Crystal & Space group & Method & Average effective mass of holes [m0] \\
\hline
wurtzite lithium bromide & P6$_{3}$mc, No. 186 & r²SCAN+rVV10, averaged at 300 K & 1.95 \\